First-principles data

- Sc5IrGa2 [I4/mmm]: r²SCAN elastic stiffness constant C$_{33}$ 119.6 GPa, elastic stiffness constant C$_{44}$ 62.03 GPa, isotropic Poisson ratio (VRH) 0.338, polycrystalline longitudinal sound velocity 4.811 km s⁻¹, aggregate shear-wave velocity V$_{S}$ 2.379 km s⁻¹, Debye temperature from elastic constants 297.5 K